rubidium germanium chloride in Amm2 by DFT (LDA) (remark: doubtful: it includes the strain energy of another functional's geometry) => energy relative to the R-3 structure -64.20 meV/atom